Simulation summary

1. ordered W0.75Mo0.25Se2 (P-6m2, hexagonal), at 4 GPa: DFT-PBE theoretical band gap 0.6 eV